Simulation summary

MoV2Si (110) [Ama2], thickness t = 7.7 Å by DFT-HSE06 (remark: doubtful: it includes the strain energy of another functional's geometry) -> surface energy per unit area 2.96 J m⁻²
In5Al3Sb8 [Cm], neutral In vacancy (site 1 of 5), 48-atom cell by B3LYP (remark: doubtful: the run may have ended in a false, metastable or unconverged electronic or spin state) -> computed ε(lowest unoccupied) − ε(highest occupied) 0.000 eV, cell spin magnetic moment 0.000 Bohr magnetons, maximum site-projected spin moment 0.100 Bohr magnetons
Zr2O [P-3m1] by DFT-PBEsol -> mean atomic volume 15.7 Å^3/atom
Sn2TaZrSe8 [P2/m], neutral Zr_i center, 36-atom cell, chemical potentials of the pure elements by r2SCAN+D3(BJ) -> ΔE_f -2.56 eV
Ni3Co5B4 [Amm2] by optPBE-vdW -> computed bandgap energy 0.00 eV
MnRbI3 [P-1], neutral Vac_I center (2-fold site), 30-atom simulation cell by DFT-PBEsol -> cell spin magnetic moment 1 Bohr magnetons, maximum site-projected spin moment 4.307 Bohr magnetons
Ag2NaAsO4 (100) [I-42m], thickness t = 9.9 Å by DFT-HSE06 -> ionization potential 6.59 eV
MgZnSSe [P63mc], (10-10) surface, 3.5 Å film by DFT-PBEsol -> ionization potential 5.96 eV